According to DFT (PBE), Zr2Cd (I4/mmm) has a density of states within about 0.2 eV of the Fermi level of 0.878 states/eV per atom, a mean Fermi velocity of 3.316 10⁵ m/s, a Drude plasma energy (mean over directions) of 4.042 eV, a Drude plasma energy (in the basal plane) of 4.105 eV, a Drude plasma energy (along c) of 3.913 eV and a resistivity times mean free path, ρλ (mean over directions) of 13.52 10⁻¹⁶ Ω m².
At the DFT (PBEsol) level, Heusler SnFe₂Ti (-0.5% biaxial strain in the (001) plane) (remark: doubtful) shows a density of states within about 0.2 eV of the Fermi level of 0.135 states/eV per atom.
According to r2SCAN meta-GGA, Al (Fm3̄m, No. 225) (+2% uniaxial strain along [111], other dimensions held) has a density of states within about 0.2 eV of the Fermi level of 0.370 states/eV per atom and a mean Fermi velocity of 15.62 10⁵ m/s.
At the DFT (PBEsol) level, GaSc₃C (Pm3̄m, No. 221) (remark: doubtful) shows a density of states within about 0.2 eV of the Fermi level of 0.169 states/eV per atom.